DFT results

PBEsol predicts that monoclinic SrSnS2(010) (space group P21/m) (8.3 Å film) has a CBM depth below vacuum of 3.24 eV.

r²SCAN predicts that monoclinic Cs2MoO2S2(001) (space group C2/c) (4.4 Å film) has a CBM depth below vacuum of 2.58 eV.

HSE12 gives the (11-20) surface of FrLuS2 (space group P63/mmc) (4.0 Å film) a CBM depth below vacuum of 1.66 eV.

r²SCAN predicts that rhombohedral CsIBr2(11-20) (space group R-3m) (6.4 Å film) has a CBM depth below vacuum of 4.14 eV.

HSEsol gives the (100) surface of NaAcPb2S4 (space group I4/mmm) (11.8 Å film) a CBM depth below vacuum of 2.57 eV.

HISS gives tetragonal Sn4GeSe5(100) (space group I4) (13.9 Å film) a CBM depth below vacuum of 3.83 eV.

HSE06 gives the (10-10) surface of MgCuP (space group P63mc) (6.8 Å film) a CBM depth below vacuum of 3.98 eV.

r2SCAN+SOC predicts that monoclinic Ba2Bi2S5(100) (space group C2/m) (11.8 Å film) has a CBM depth below vacuum of 2.93 eV.

r2SCAN+rVV10 gives a freestanding sheet of ilmenite-type SnTiO3 (space group R-3) (2 layers) a CBM depth below vacuum of 3.37 eV.

In experiments on SnS (Pnma), the electron affinity is 3.65 eV (single crystal, 300 K, XPS and IPES). r2SCAN+rVV10 gives a sheet of SnS (space group Cmc21) (1 layer) a CBM depth below vacuum of 3.07 eV.

PBEsol predicts that the (11-20) surface of InAl3As3Sb (space group R3m) (8.4 Å film) has a CBM depth below vacuum of 4.20 eV.

r²SCAN predicts that orthorhombic FeSO4(100) (space group Pmn21) (5.9 Å film) (remark: not the ground state) has a CBM depth below vacuum of 4.15 eV.

N12-SX gives monoclinic Sr2ZnNAs(010) (space group P21/m) (8.0 Å film) a CBM depth below vacuum of 2.19 eV.

HSE06 predicts that a film, in (001) orientation, of CuBiO3 (about 13 Å thick (on the ordered crystal's own axes)) has a CBM depth below vacuum of 4.41 eV.

LDA gives a freestanding sheet of monoclinic W2MoS6 (space group Cm) (1 layer) a CBM depth below vacuum of 4.31 eV.

HISS predicts that tetragonal Mg2SeTe(110) (space group I-42d) (17.5 Å film) has a CBM depth below vacuum of 3.07 eV.

MS0 predicts that orthorhombic Rb2PdO2(010) (space group Immm) (9.2 Å film) has a CBM depth below vacuum of 2.19 eV.

r²SCAN predicts that monoclinic CuBiO2(010) (space group C2/m) (9.0 Å film) has a CBM depth below vacuum of 3.20 eV.

rMGGAC predicts that a (010) film of MgTe (about 14 Å thick, with Se for the outermost Te) has a CBM depth below vacuum of 2.80 eV.

sX-LDA gives orthorhombic Al5PAsSb3(010) (space group Imm2) (8.4 Å film) a CBM depth below vacuum of 4.30 eV.

r²SCAN gives the (001) surface of K2HgCl4 (space group C2/m) (13.8 Å film) a CBM depth below vacuum of 2.95 eV.

HISS+SOC predicts that a freestanding sheet of monoclinic NaTaBr6 (space group C2/m) (2 layers) has a CBM depth below vacuum of 4.77 eV.

LDA gives a sheet of ScAlCl6 (space group R3) (1 layer) a CBM depth below vacuum of 4.49 eV.

SOGGA gives monoclinic CsO3(001) (space group P21/c) (7.7 Å film) a CBM depth below vacuum of 3.19 eV.

HSE12s predicts that the (110) surface of NiPS (space group Pca21) (7.7 Å film) (remark: doubtful) has a CBM depth below vacuum of 5.20 eV.

vdW-DF3-opt1 predicts that a film, in (010) orientation, of GaAl2N3 (about 14 Å thick ({110} on the underlying cubic axes), with In for the outermost Al) has a CBM depth below vacuum of 4.11 eV.

PBEsol gives tetragonal KNaCdSnS4(100) (space group I-4) (13.9 Å film) a CBM depth below vacuum of 4.13 eV.

vdW-DF gives a freestanding sheet of orthorhombic CrSCl (space group Pmmn) (1 layer) a CBM depth below vacuum of 6.02 eV.

PBEsol predicts that the (010) surface of YMoN3 (space group Pmc21) (11.8 Å film) has a CBM depth below vacuum of 3.95 eV.

HSE06 gives a freestanding sheet of Sc2O2ClBr (remark: doubtful) a CBM depth below vacuum of 3.39 eV.

TM gives rhombohedral Mg2Cd3Se3Te2(11-20) (space group R3m) (8.8 Å film) a CBM depth below vacuum of 3.84 eV.

HISS gives trigonal LiBaInCl6(11-20) (space group P312) (13.1 Å film) a CBM depth below vacuum of 3.59 eV.